## Sr4Bi2O (I4/mmm), Sr migration by the vacancy mechanism, charge: 2, path: the easiest
r2SCAN+rVV10 on a learned potential's paths results
migration energy: 0.91 eV

## zinc-blende gallium phosphide, migration of the N_P–V_P pair, singly positive
HSE06 hybrid DFT results
remark: At the lowest form or the saddle a carrier is only weakly bound, and spreads over much of the supercell
E_mig for 3D diffusion: 2.93 eV
maximum saddle-point energy of jumps in which the solute moves: 2.93 eV